At the r2SCAN level, BaSrMn2O6 (space group P-6m2, #187) (uniaxial strain ε = +2.4% along [1-100]) (remark: not the ground state) shows a magnetic moment of 0.60 μB per atom.
At the revTPSS level, TiNbCo6 (space group P-6m2, #187) (shear strain of +0.75% between the [0001] and [1-100] directions) shows a magnetic moment of 0.00 μB per atom.
According to PW91, Hf2Ru2VN5 (space group I4/mmm, #139) (fixed Hf2Ti2VN5 cell) has a magnetic moment of 0.08 μB per atom.
At the PBE level, CrNiAs2Se6 (space group C2, #5) shows a magnetic moment of 0.20 μB per atom.
At the PBE level, FeRu (space group Pm-3m) (+2% biaxial strain in the (001) plane, other dimensions held) shows a magnetic moment of 0.00 μB per atom.
At the revPBE level, CdCrSe2 (space group R3m, #160) shows a magnetic moment of 1.00 μB per atom.
According to PBE, Be15V6Mn8 (space group Fm-3m) has a magnetic moment of 0.00 μB per atom.
At the r2SCAN level, WReSSe3 (space group P3m1, #156) shows a magnetic moment of 0.15 μB per atom.
At the PBE level, manganese aluminum boride MAB phase shows a magnetic moment of 0.11 μB per atom.
At the r2SCAN level, CrVS4 (space group P-6m2, #187) shows a magnetic moment of 0.16 μB per atom.
According to PBE, MnRu3 (space group R-3m, #166) (remark: not the ground state) has a magnetic moment of 1.04 μB per atom.
According to PBE, MgFeAs (space group Pnma, #62) has a magnetic moment of 0.00 μB per atom.
According to PBE+U, Be2Gd5Ru3 (space group I213) has a magnetic moment of 3.60 μB per atom.
According to PBEsol, TiW2AlCo8 (space group P3m1, #156) has a magnetic moment of 0.28 μB per atom.
According to LDA (VWN), MnNbO4 (space group Cmmm, #65) (remark: not the ground state) has a magnetic moment of 0.66 μB per atom.
At the WC level, Mo2Co (space group Fm-3m, #225) (remark: not the ground state; doubtful) shows a magnetic moment of 0.00 μB per atom.
At the mBJ level, CCoTS (Cu2CoSnS4) (space group Fmm2, #42) (uniaxial strain ε = +1% along [001]) shows a magnetic moment of 0.00 μB per atom.
At the PBEsol level, MnGeSe3 (space group R3, #146) (remark: not the ground state) shows a magnetic moment of 0.00 μB per atom.
At the WC level, WCo2 (space group Fd-3m, #227) (remark: doubtful: the smearing may have much effect on the result) shows a magnetic moment of 0.00 μB per atom.
At the r2SCAN level, Hf3Co3Ge2Si (space group P-62m, #189) (remark: doubtful) shows a magnetic moment of 0.21 μB per atom.
According to PBE+U, Ca2EuAl3Si3 (space group P6_3/mmc, #194) has a magnetic moment of 0.80 μB per atom.
According to PBE+U, Rb2KNiO3 (space group P2_1/c, #14) has a magnetic moment of 0.00 μB per atom.
According to r2SCAN, Cr3AsO7 (space group R3m, #160) has a magnetic moment of 0.82 μB per atom.
At the r2SCAN+rVV10 level, CuH4NiO4 (space group P-1, #2) shows a magnetic moment of 0.30 μB per atom.